Calculated properties

bare Ru(0001), reaction [C4H7O2]* + Ru(tmm)(CO)3 → [C4H7O2]Ru(tmm)(CO)2* + CO (Ru(tmm)(CO)3 = tricarbonyl(trimethylenemethane)ruthenium) at a full inhibitor layer of butanoic acid (bound by nPrCOOH → C4H7O2* + ½ H2; 6.3 per nm²), 1.57 nm² cell, gas at 10 Pa by transition-state theory on optB88-vdW//r2SCAN+rVV10 (remark: not checked against measurements; from a constrained structure, not a true saddle; with estimated vibrations) => Arrhenius activation energy of the surface reaction starting from the adsorbed state at 250 °C 5.55 eV, log10 of the forward rate constant from the adsorbed state (s⁻¹) at 250 °C -41.0, log10 of the reaction probability at 250 °C -55.2
amorphous SiO2 with 4.1 OH/nm², reaction O-H* + LaCp3 → O-La(C5H5)2* + CpH (LaCp3 = tris(cyclopentadienyl)lanthanum) at a full inhibitor layer of (dimethylamino)trimethylsilane (bound by SiMe3(NMe2) + H* → SiC3H9* + C2H7N; 2.8 per nm²), less one molecule per cell,, 1.45 nm² cell, gas at 10 Pa by transition-state theory on HSE06-D3(BJ)//r2SCAN+rVV10 (remark: not checked against measurements; one patch of a glass that a learned potential made; the slab has a lower form; with estimated vibrations) => log10 of the net rate per site in s⁻¹ at 150 °C, ignoring competing reactions 0.7, log10 of the net rate per site in s⁻¹ at 250 °C, ignoring competing reactions 0.2, log10 of the net rate per site in s⁻¹ at 350 °C, ignoring competing reactions -0.2